First-principles data

rhombohedral Al4C3, -2.4% (0001) biaxial strain by PBEsol -> out-of-plane strain ε⊥ for the (0001) orientation 0.731 %
NiAs-type IrSn (P63/mmc), -1.6% (0001) biaxial strain by PBEsol -> out-of-plane strain ε⊥ for the (0001) orientation 1.408 %